Calculated properties

formula & case & method & remark & ⁷¹Ga quadrupole coupling constant (C_Q) [MHz] \\
\hline
low-density amorphous structure of InGaZnO4 at 5.53 grams per cubic centimetre & Ga atom (bonded to 4 O; 2.88 Å from the defect) at an O vacancy (charge 0; the missing O was bonded to 2 In and 1 Ga; nearest metals In at 1.9 Å, In at 2.0 Å, Ga at 2.9 Å, Zn at 3.9 Å and Zn at 4.0 Å) & HSE06 on r²SCAN geometries & such values missed their lab check; a learned potential made the glass & 34.0 \\